| crystal | symmetry | method | remark | ΔH_f [eV atom⁻¹] |
|---|---|---|---|---|
| HfZr4S3Se7 | P3m1 | PET-OMat-S+D3(BJ) (machine-learned potential) | - | -1.4 |
| monoclinic BiSc₆As₂Se₃ | #12 | hybrid DFT (HSE06) | - | -1.6 |
| cubic Zr₆CuGa intermetallic | #200 | WC | doubtful: it includes the strain energy of another functional's geometry | -0.2 |
| tetragonal Ni₂AuIn intermetallic | #123 | hybrid DFT (HSE06) | - | -0.1 |
| orthorhombic magnesium tin oxide (MgSn₃O₄) | #63 | DFT (r2SCAN) | doubtful: it includes the strain energy of another functional's geometry | -1.5 |
| trigonal molybdenum gallium nitride (MoGaN₂) | #156 | DFT (r2SCAN) | - | -0.2 |
| CaAu3B | P-6m2 | r²SCAN+SOC | - | -0.1 |
| K2Ca2I5Br | Amm2 | DFT (PBEsol) | - | -1.8 |
| trigonal SnCaTeO₆ | #149 | DFT (PBEsol) | - | -1.8 |
| tetragonal RhAu₂Zn₄ intermetallic | #139 | PET-OMat-S (machine-learned potential) | - | -0.3 |
| monoclinic Sn₃TaS₅Te₂Se | #6 | hybrid DFT (HSE06) | doubtful: it includes the strain energy of another functional's geometry | -0.5 |
| tetragonal ordered YCoSi₀.₇₅Ge₀.₂₅ | #107 | DFT-LDA | doubtful: it includes the strain energy of another functional's geometry | -0.8 |
| orthorhombic WMo₂ intermetallic | #69 | vdW-DF2 | - | 0.0 |
| rhombohedral thallium nickel fluoride (TlNiF₆) | #148 | rMS-RPBEl | doubtful: it includes the strain energy of another functional's geometry | -1.5 |
| tetragonal Zn₂CaSiAs | #107 | DFT (r2SCAN) | - | -0.4 |
| trigonal Sn₂Sb₂STe₄ | #164 | DFT-LDA | doubtful: it includes the strain energy of another functional's geometry | -0.2 |
| orthorhombic Mo₂Zr₂C₃Si | #44 | r²SCAN+SOC | doubtful: it includes the strain energy of another functional's geometry | -0.1 |
| monoclinic ordered Zr₀.₅Ti₀.₅SeTe | #10 | rev-vdW-DF2 | - | -1.1 |
| Rb2AuCuSe2 | C2/m | optB88-vdW | - | -0.8 |
| orthorhombic MnAlPb intermetallic | #62 | DFT (PBEsol) | - | 0.3 |
| orthorhombic calcium rhodium cobalt boride (Ca₂Rh₃Co₂B₄) | #69 | DFT (PBEsol) | - | -0.5 |
| monoclinic Ca₆SeTe₅ | #12 | r²SCAN+D3(BJ)-ATM | - | -2.0 |
| rhombohedral ordered SnS₀.₂₅Se₀.₅Te₀.₂₅ | #160 | optB88-vdW | doubtful: it includes the strain energy of another functional's geometry | -0.4 |
| monoclinic magnesium lead tin telluride (MgPb₂SnTe₄) | #10 | TM | - | -0.5 |
| rhombohedral sodium yttrium indium iodide (Na₂YInI₆) | #146 | SCAN+rVV10 | - | -1.5 |
| Mg2Sc2Cd3Zn | P-4m2 | DFT-LDA | - | -0.3 |
| trigonal lanthanum silver zinc arsenide (LaAgZnAs₂) | #156 | SOGGA | - | -0.7 |
| monoclinic Y₄S₂TeSeH₄ | #12 | DFT (r2SCAN) | - | -1.6 |
| cubic Mg₆NPSb₂ | #225 | hybrid DFT (HSE06) | - | -0.6 |
| tetragonal CuCeOTe | #129 | mBEEF | - | -2.0 |
| tetragonal LaTiCu₂Ga intermetallic | #119 | optB86b-vdW | - | -0.3 |
| tetragonal MgBa₂S₂Cl₂ | #139 | DFT (PBEsol) | - | -2.1 |